cubic TiIrCoSi (F-43m) was studied in HSE12s (remark: not the ground state), where its net magnetic moment μ equals 0.5 μB/atom.
Within r2SCAN+D4, orthorhombic CdZn2S3(100) surface (Imm2) (7.7 Å slab) is found to have an EA of 3.7 eV.